At the r²SCAN+rVV10 level, one Kr atom in ZrO2 in non-crystalline form (at rest in the deepest energy well of a single cell, centered 2.2 Å from the closest atom of the undisturbed matrix, with a closest contact of 2.64 Å between Kr and O) (remark: a learned potential made the glass) shows a Bader atomic charge Q(Kr) of 0.01 e, a max. glass-atom displacement of 0.46 Å and a glass-network distortion energy ΔE_dist of 0.60 eV.
At the r²SCAN+rVV10 level, one Kr atom in amorphous SiO2 (at one cell's lowest site, centred 3.05 Å from the nearest atom of the undisturbed glass, closest contact Kr to O 3.13 Å, at rest) (remark: a learned potential made the glass) shows a Bader atomic charge Q(Kr) of 0.02 e, a max. glass-atom displacement of 0.09 Å and a glass-network distortion energy ΔE_dist of 0.03 eV.
According to r²SCAN+rVV10, one Kr atom in amorphous carbon-doped silicon oxide (SiCOH) with a methyl/Si molar ratio of one third (represented by Si30C10O55H30) (at the top of the barrier in one periodic cell's bottleneck, closest contact 2.73 Å between Kr of the gas and H of the glass, opening centred 1.23 Å from the nearest atom of the undisturbed structure) (remark: the glass is a bond-switching model) has a Bader atomic charge Q(Kr) of 0.01 e, a max. glass-atom displacement of 2.28 Å and a glass-network distortion energy ΔE_dist of 0.78 eV.
According to r²SCAN+rVV10, one Kr atom in Si4O5N2 in non-crystalline form (at rest in the deepest energy well of a single cell, centered 2.86 Å from the closest atom of the undisturbed matrix, with a closest contact of 2.96 Å between Kr and O) (remark: a learned potential made the glass) has a Bader atomic charge Q(Kr) of 0.02 e, a max. glass-atom displacement of 0.13 Å and a glass-network distortion energy ΔE_dist of 0.07 eV.
At the r²SCAN+rVV10 level, one Kr atom in SiO2 glass with six Si atoms per OH group (represented by Si36O75H6) (transition-state structure in the ring of 9 Si and 9 O forming one cell's limiting constriction, whose centre lies 2.09 Å from the nearest atom of the undistorted network, shortest contact 2.74 Å from guest Kr to host O) (remark: the glass is a bond-switching model) shows a Bader atomic charge Q(Kr) of 0.02 e, a max. glass-atom displacement of 0.93 Å and a glass-network distortion energy ΔE_dist of 1.06 eV.
According to r²SCAN+rVV10, one Kr atom in hydrogenated amorphous silicon carbon nitride (SiCN:H) with 21 at.% H (model composition Si46N32C26H28) (at rest in the deepest energy well of a single cell, centered 2.22 Å from the closest atom of the undisturbed matrix, with a closest contact of 2.28 Å between Kr and H) (remark: the glass is a bond-switching model) has a Bader atomic charge Q(Kr) of 0.00 e, a max. glass-atom displacement of 0.29 Å and a glass-network distortion energy ΔE_dist of 0.10 eV.
According to r²SCAN+rVV10, one Kr atom in amorphous HfSiO4 (at one cell's bottleneck, in a ring of 2 Hf, 5 Si and 7 O atoms, centred 2.26 Å from the nearest atom of the undisturbed glass, closest contact Kr to O 2.74 Å, at the transition state) (remark: a learned potential made the glass) has a Bader atomic charge Q(Kr) of 0.02 e, a max. glass-atom displacement of 0.49 Å and a glass-network distortion energy ΔE_dist of 0.79 eV.
According to r²SCAN+rVV10, one Kr atom in Al2O3 in non-crystalline form (at rest in the deepest energy well of a single cell, centered 2.33 Å from the closest atom of the undisturbed matrix, with a closest contact of 2.75 Å between Kr and Al) (remark: a learned potential made the glass) has a Bader atomic charge Q(Kr) of -0.03 e, a max. glass-atom displacement of 0.45 Å and a glass-network distortion energy ΔE_dist of 0.43 eV.
At the r²SCAN+rVV10 level, one Kr atom in phosphosilicate glass with one P to eight Si (modelled as Si32P4O74) (at one cell's bottleneck, in a ring of 9 Si, 1 P and 10 O atoms, centred 2.29 Å from the nearest atom of the undisturbed glass, closest contact Kr to O 2.78 Å, at the transition state) (remark: the glass is a bond-switching model) shows a Bader atomic charge Q(Kr) of 0.02 e, a max. glass-atom displacement of 0.71 Å and a glass-network distortion energy ΔE_dist of 0.89 eV.
According to r²SCAN+rVV10, one Kr atom in porous OSG (SiCOH) network of composition Si27C18O45H54 with three Si atoms for every two methyl groups (at rest in the deepest energy well of a single cell, centered 3.15 Å from the closest atom of the undisturbed matrix, with a closest contact of 3.21 Å between Kr and H) (remark: the glass is a bond-switching model) has a Bader atomic charge Q(Kr) of 0.00 e, a max. glass-atom displacement of 0.11 Å and a glass-network distortion energy ΔE_dist of 0.01 eV.
At the r²SCAN+rVV10 level, one Kr atom in amorphous Si3N4 (at one cell's lowest site, centred 2.68 Å from the nearest atom of the undisturbed glass, closest contact Kr to Si 2.77 Å, at rest) (remark: a learned potential made the glass) shows a Bader atomic charge Q(Kr) of -0.01 e, a max. glass-atom displacement of 0.14 Å and a glass-network distortion energy ΔE_dist of 0.26 eV.
At the r²SCAN+rVV10 level, one Kr atom in borophosphosilicate glass (Si28B6P4O75, B:P:Si = 3:2:14) (at rest in the deepest energy well of a single cell, centered 3.06 Å from the closest atom of the undisturbed matrix, with a closest contact of 3.18 Å between Kr and O) (remark: the glass is a bond-switching model) shows a Bader atomic charge Q(Kr) of 0.02 e, a max. glass-atom displacement of 0.13 Å and a glass-network distortion energy ΔE_dist of 0.01 eV.
According to r²SCAN+rVV10, one Kr atom in 7 at.% F-doped silica glass (SiOF) modeled as Si36F8O68 (transition-state structure in the ring of 8 Si and 8 O forming one cell's limiting constriction, whose centre lies 2.41 Å from the nearest atom of the undistorted network, shortest contact 2.83 Å from guest Kr to host O) (remark: the glass is a bond-switching model) has a Bader atomic charge Q(Kr) of 0.02 e, a max. glass-atom displacement of 0.56 Å and a glass-network distortion energy ΔE_dist of 0.47 eV.
At the r²SCAN+rVV10 level, one Kr atom in amorphous Si2N2O (at one cell's lowest site, centred 2.4 Å from the nearest atom of the undisturbed glass, closest contact Kr to O 2.65 Å, at rest) (remark: a learned potential made the glass) shows a Bader atomic charge Q(Kr) of 0.02 e, a max. glass-atom displacement of 0.28 Å and a glass-network distortion energy ΔE_dist of 0.46 eV.
According to r²SCAN+rVV10, one Kr atom in amorphous C96H54 (a-C:H, [H] = 36 at.%) (at the top of the barrier in one periodic cell's bottleneck, closest contact 2.14 Å between Kr of the gas and H of the glass, opening centred 1.64 Å from the nearest atom of the undisturbed structure) (remark: the glass is a bond-switching model) has a Bader atomic charge Q(Kr) of 0.00 e, a max. glass-atom displacement of 0.55 Å and a glass-network distortion energy ΔE_dist of 0.81 eV.
According to r²SCAN+rVV10, one Kr atom in amorphous SiBCN containing 8 atomic percent hydrogen (modeled as Si28B24N54C8H10) (at rest in the deepest energy well of a single cell, centered 2.99 Å from the closest atom of the undisturbed matrix, with a closest contact of 2.99 Å between Kr and H) (remark: the glass is a bond-switching model) has a Bader atomic charge Q(Kr) of 0.00 e, a max. glass-atom displacement of 0.07 Å and a glass-network distortion energy ΔE_dist of 0.01 eV.
At the r²SCAN+rVV10 level, one Kr atom in hydrogenated amorphous silicon carbide (a-SiC:H, 42 at.% H, Si40C44H60 cell) (at rest in the deepest energy well of a single cell, centered 1.64 Å from the closest atom of the undisturbed matrix, with a closest contact of 2.37 Å between Kr and H) (remark: the glass is a bond-switching model) shows a Bader atomic charge Q(Kr) of 0.00 e, a max. glass-atom displacement of 1.17 Å and a glass-network distortion energy ΔE_dist of 0.38 eV.